Computed values

Mg2GeO4 (Fddd), (001) surface, 10.8 Å film by MACE-MPA-0+D3(BJ) (machine-learned potential) -> E_surf 1.3 J/m²
PtAg5 (No. 189), (10-10) surface plane, film 17.0 angstroms in thickness by EAM (force field) -> E_surf 1.1 J/m²
CsAuF6 (No. 166), (11-20) surface plane, film 16.1 angstroms in thickness by PBEsol+D3 -> E_surf 0.2 J/m²
Ti3AuAl2 (Cmmm), (100) surface, 3.9 Å film by HSE (remark: doubtful: it includes the strain energy of another functional's geometry) -> E_surf 1.9 J/m²
KGaSe2 (C2/c), (001) surface, 5.4 Å film by HSE -> E_surf 0.3 J/m²
WMoC (No. 29), (100) surface plane, film 9.0 angstroms in thickness by r²SCAN -> E_surf 3.1 J/m²
PdCu4 (C2/m), (010) surface, 5.5 Å film by mBEEF (remark: doubtful: it includes the strain energy of another functional's geometry) -> E_surf 1.4 J/m²
Ir3Sn4 (R-3m), (10-11) surface, 7.1 Å film by HSE (remark: doubtful: it includes the strain energy of another functional's geometry) -> E_surf 1.1 J/m²
Mn3Ni2 (No. 123), (110) surface plane, film 7.8 angstroms in thickness by PET-OMat-S (machine-learned potential) -> E_surf 1.9 J/m²
TiNb (No. 129), (001) surface plane, film 19.3 angstroms in thickness by PET-OMAD-S (machine-learned potential) -> E_surf 1.6 J/m²
RhBi2 (No. 14), (010) surface plane, film 6.8 angstroms in thickness by WC (remark: doubtful: it includes the strain energy of another functional's geometry) -> E_surf 0.9 J/m²
CdZnSSe (No. 6), (010) surface plane, film 6.0 angstroms in thickness by r²SCAN -> E_surf 0.4 J/m²